| Crystal | System | Theory | Remark | Result |
|---|---|---|---|---|
| a-InZnO (In:Zn = 1:2) | O atom (bonded to 1 In and 3 Zn at 1.97 to 2.12 Å), quenched sample no. 1, free of defects | r²SCAN | such values missed their lab check; a learned potential made the glass | quadrupole coupling C_Q of ¹⁷O -1.80 MHz; field-gradient asymmetry η 0.27 |
| gas-phase ion-pair formation e⁻ + TiF4(NMe3) → TiF3(NMe3)⁺ + F⁻ + e⁻ | - | PBE0-D3(BJ)//ωB97X-D3(BJ) | not checked against measurements | thermochemical threshold energy at 0 K 8.67 eV |